Calculated properties

With r2SCAN+rVV10, we obtain for La3CBr5 (C2/c) an avg. Bader vol. (La) of 22.3 Å3, an avg. Bader vol. (C) of 19.0 Å3 and an avg. Bader vol. (Br) of 36.4 Å3.

Calculations on HoNiAl (P-62m) with r²SCAN yield an avg. Bader vol. (Ho) of 16.2 Å3, an avg. Bader vol. (Ni) of 22.6 Å3 and an avg. Bader vol. (Al) of 14.1 Å3.

With r²SCAN, we obtain for ZrTi7Co5 (Imm2) an avg. Bader vol. (Zr) of 17.0 Å3, an avg. Bader vol. (Ti) of 12.4 Å3 and an avg. Bader vol. (Co) of 17.1 Å3.

Calculations on VO2 (C2/m) with r2SCAN+U yield an avg. Bader vol. (V) of 7.0 Å3 and an avg. Bader vol. (O) of 13.5 Å3.

Calculations on B2S2O9 (C2) with r2SCAN+rVV10 yield an avg. Bader vol. (B) of 1.1 Å3, an avg. Bader vol. (S) of 3.5 Å3 and an avg. Bader vol. (O) of 14.1 Å3.

Calculations on BaPd4In2Sn (R-3m) with r²SCAN yield an avg. Bader vol. (Ba) of 28.7 Å3, an avg. Bader vol. (Pd) of 22.3 Å3, an avg. Bader vol. (In) of 21.1 Å3 and an avg. Bader vol. (Sn) of 16.6 Å3.

Calculations on SrAgCrTe3 (P21/m) with r2SCAN+rVV10 yield an avg. Bader vol. (Ag) of 20.0 Å3, an avg. Bader vol. (Sr) of 20.0 Å3, an avg. Bader vol. (Cr) of 12.9 Å3 and an avg. Bader vol. (Te) of 36.8 Å3.

With r²SCAN, we obtain for CuSnSbS4 (Imma) an avg. Bader vol. (Cu) of 14.6 Å3, an avg. Bader vol. (Sn) of 15.7 Å3, an avg. Bader vol. (Sb) of 19.2 Å3 and an avg. Bader vol. (S) of 25.8 Å3.

With r2SCAN+rVV10, we obtain for C9H10ClNO3S (P-1) an avg. Bader vol. (C) of 9.9 Å3, an avg. Bader vol. (H) of 5.8 Å3, an avg. Bader vol. (O) of 17.3 Å3, an avg. Bader vol. (N) of 13.1 Å3, an avg. Bader vol. (S) of 5.8 Å3 and an avg. Bader vol. (Cl) of 28.7 Å3.

With r2SCAN+rVV10, we obtain for SrAgBi (Pnma) an avg. Bader vol. (Sr) of 20.6 Å3, an avg. Bader vol. (Ag) of 25.8 Å3 and an avg. Bader vol. (Bi) of 39.6 Å3.

With r²SCAN, we obtain for Mg3Pt2Ga (Ibam) an avg. Bader vol. (Mg) of 6.5 Å3, an avg. Bader vol. (Pt) of 36.8 Å3 and an avg. Bader vol. (Ga) of 14.4 Å3.

Calculations on SrLaB12 (P4/mmm) with r²SCAN yield an avg. Bader vol. (Sr) of 16.6 Å3, an avg. Bader vol. (La) of 19.8 Å3 and an avg. Bader vol. (B) of 9.0 Å3.

With r²SCAN, we obtain for LaNi6As4 (P-6m2) an avg. Bader vol. (La) of 19.1 Å3, an avg. Bader vol. (Ni) of 11.7 Å3 and an avg. Bader vol. (As) of 16.7 Å3.

Calculations on La6CrSn2S14 (P1) with r²SCAN yield an avg. Bader vol. (La) of 20.9 Å3, an avg. Bader vol. (Cr) of 11.8 Å3, an avg. Bader vol. (Sn) of 16.7 Å3 and an avg. Bader vol. (S) of 27.9 Å3.

With r²SCAN, we obtain for TiV5Mo4 (P4/mmm) an avg. Bader vol. (Ti) of 12.6 Å3, an avg. Bader vol. (V) of 12.0 Å3 and an avg. Bader vol. (Mo) of 18.2 Å3.

With r2SCAN+rVV10, we obtain for C4H10CaN8O6 (P-1) an avg. Bader vol. (Ca) of 12.0 Å3, an avg. Bader vol. (C) of 6.3 Å3, an avg. Bader vol. (O) of 16.4 Å3, an avg. Bader vol. (N) of 12.5 Å3 and an avg. Bader vol. (H) of 2.5 Å3.

Calculations on CuAlGeSe4 (I-4) with r²SCAN yield an avg. Bader vol. (Cu) of 15.4 Å3, an avg. Bader vol. (Al) of 6.5 Å3, an avg. Bader vol. (Ge) of 16.1 Å3 and an avg. Bader vol. (Se) of 31.5 Å3.

With r²SCAN, we obtain for La2FeRu2 (Immm) an avg. Bader vol. (La) of 21.8 Å3, an avg. Bader vol. (Fe) of 16.2 Å3 and an avg. Bader vol. (Ru) of 23.0 Å3.

With r²SCAN, we obtain for TiRuGa (I4mm) an avg. Bader vol. (Ti) of 9.8 Å3, an avg. Bader vol. (Ru) of 19.0 Å3 and an avg. Bader vol. (Ga) of 14.9 Å3.

With r²SCAN, we obtain for LaPdAg (P-62m) an avg. Bader vol. (La) of 22.3 Å3, an avg. Bader vol. (Pd) of 23.5 Å3 and an avg. Bader vol. (Ag) of 22.7 Å3.

With r²SCAN, we obtain for Cr3MnB4 (Pmm2) an avg. Bader vol. (Cr) of 8.7 Å3, an avg. Bader vol. (Mn) of 8.8 Å3 and an avg. Bader vol. (B) of 7.9 Å3.

With r2SCAN+rVV10, we obtain for C8H3F2NO (P212121) an avg. Bader vol. (C) of 9.1 Å3, an avg. Bader vol. (H) of 5.3 Å3, an avg. Bader vol. (O) of 17.7 Å3, an avg. Bader vol. (N) of 22.3 Å3 and an avg. Bader vol. (F) of 14.9 Å3.

Calculations on ScMgZr (P4/nmm) with r²SCAN yield an avg. Bader vol. (Sc) of 17.2 Å3, an avg. Bader vol. (Mg) of 16.4 Å3 and an avg. Bader vol. (Zr) of 36.6 Å3.

With r²SCAN, we obtain for MgNi2Ga3 (Cmcm) an avg. Bader vol. (Mg) of 6.8 Å3, an avg. Bader vol. (Ni) of 15.8 Å3 and an avg. Bader vol. (Ga) of 16.9 Å3.